First-principles data

zinc-blende GaAs [F-43m], Sn on Ga's site next to Zn on Ga's site, charge 0, atom: As with 2 Ga at 2.44 Å, 1 Zn at 2.45 Å and 1 Sn at 2.58 Å, 2.5 Å from the defect / r2SCAN ΔSCF (remark: such values missed their lab check; one k-point can split like atoms by about 0.3 eV) / As 3d core-electron binding energy shift (ΔCEBE) relative to the pristine lattice: -0.01 eV / initial-state contribution to the As 3d core-level shift relative to the perfect crystal: 0.00 eV / final-state term of the As 3d CLS (referenced to the defect-free bulk): -0.01 eV